When IrCuAl2 (space group Cmme) is calculated with HSE06, the formation energy is -0.80 eV per atom.